First-principles data

r2SCAN meta-GGA gives ordered Sr0.5Ca0.5Pd (Fm-3m, no. 225) an ωp of 3.92 eV, a square root of the mean-square Fermi velocity of 6.36 ×10⁵ m/s and a ρλ of 23.1 ×10⁻¹⁶ Ω m². r2SCAN meta-GGA predicts that Cr3FeAl2 (P4mm, no. 99) has an ωp of 1.77 eV, a square root of the mean-square Fermi velocity of 1.99 ×10⁵ m/s, a ρλ of 33.6 ×10⁻¹⁶ Ω m², an ωp,min of 1.62 eV, a largest intraband plasma frequency of 1.85 eV and a best-axis ρλ of 30.7 ×10⁻¹⁶ Ω m². r2SCAN meta-GGA gives Sc6CO2N3 (C2/m, no. 12) an ωp of 3.85 eV, a square root of the mean-square Fermi velocity of 6.83 ×10⁵ m/s, a ρλ of 22.9 ×10⁻¹⁶ Ω m², an ωp,min of 3.73 eV, a largest intraband plasma frequency of 4.06 eV and a best-axis ρλ of 20.5 ×10⁻¹⁶ Ω m². r2SCAN meta-GGA gives NbZn5 (Cmmm, no. 65) an ωp of 4.69 eV, a square root of the mean-square Fermi velocity of 6.84 ×10⁵ m/s, a ρλ of 16.5 ×10⁻¹⁶ Ω m², an ωp,min of 4.07 eV, a largest intraband plasma frequency of 5.64 eV and a best-axis ρλ of 12.0 ×10⁻¹⁶ Ω m². r2SCAN meta-GGA gives La6AuIn2 (P-62m, no. 189) an ωp of 2.14 eV, a square root of the mean-square Fermi velocity of 2.32 ×10⁵ m/s, a ρλ of 28.6 ×10⁻¹⁶ Ω m², an ωp,min of 1.58 eV, a largest intraband plasma frequency of 2.95 eV and a best-axis ρλ of 16.9 ×10⁻¹⁶ Ω m². r2SCAN meta-GGA predicts that CaCo2Ga2 (P4/nmm, no. 129) has an ωp of 3.15 eV, a square root of the mean-square Fermi velocity of 3.53 ×10⁵ m/s, a ρλ of 18.2 ×10⁻¹⁶ Ω m², an ωp,min of 1.45 eV, a largest intraband plasma frequency of 3.71 eV and a best-axis ρλ of 13.0 ×10⁻¹⁶ Ω m². r2SCAN meta-GGA gives Y3Ag2Al7 (R-3m, no. 166) an ωp of 3.61 eV, a square root of the mean-square Fermi velocity of 5.30 ×10⁵ m/s, a ρλ of 21.5 ×10⁻¹⁶ Ω m², an ωp,min of 3.32 eV, a largest intraband plasma frequency of 3.75 eV and a best-axis ρλ of 19.9 ×10⁻¹⁶ Ω m². r2SCAN meta-GGA gives Rh2MoGa (P4/mmm) an ωp of 5.39 eV, a square root of the mean-square Fermi velocity of 6.31 ×10⁵ m/s, a ρλ of 12.5 ×10⁻¹⁶ Ω m², an ωp,min of 5.38 eV, a largest intraband plasma frequency of 5.42 eV and a best-axis ρλ of 12.2 ×10⁻¹⁶ Ω m². r2SCAN meta-GGA predicts that RhPtGa (Pnma, no. 62) has an ωp of 3.26 eV, a square root of the mean-square Fermi velocity of 3.53 ×10⁵ m/s, a ρλ of 18.4 ×10⁻¹⁶ Ω m², an ωp,min of 2.69 eV, a largest intraband plasma frequency of 3.92 eV and a best-axis ρλ of 14.5 ×10⁻¹⁶ Ω m². r2SCAN meta-GGA predicts that Sc2MgMnC (P4/mmm, no. 123) has an ωp of 2.60 eV, a square root of the mean-square Fermi velocity of 2.75 ×10⁵ m/s, a ρλ of 23.2 ×10⁻¹⁶ Ω m², an ωp,min of 2.51 eV, a largest intraband plasma frequency of 2.77 eV and a best-axis ρλ of 19.3 ×10⁻¹⁶ Ω m². r2SCAN meta-GGA gives Nb6CP2 (C2/m) an ωp of 3.91 eV, a square root of the mean-square Fermi velocity of 4.66 ×10⁵ m/s, a ρλ of 16.1 ×10⁻¹⁶ Ω m², an ωp,min of 3.63 eV, a largest intraband plasma frequency of 4.39 eV and a best-axis ρλ of 13.5 ×10⁻¹⁶ Ω m². r2SCAN meta-GGA gives Mo2CrB2 (P4/mbm, no. 127) an ωp of 2.84 eV, a square root of the mean-square Fermi velocity of 2.72 ×10⁵ m/s, a ρλ of 18.8 ×10⁻¹⁶ Ω m², an ωp,min of 2.73 eV, a largest intraband plasma frequency of 2.90 eV and a best-axis ρλ of 17.5 ×10⁻¹⁶ Ω m².